At the HSE level, the nitrogen-decorated oxygen vacancy close to the a-Al2O3/bixbyite-In2O3(001) interface (1.9 Å into the amorphous Al2O3 from interface 1) (remark: one site in one model; one charge is only metastable; the glass itself may hold the carrier; this method missed its lab check) shows a position of the 0/-1 defect level above the bixbyite In2O3 valence band maximum of 3.01 eV.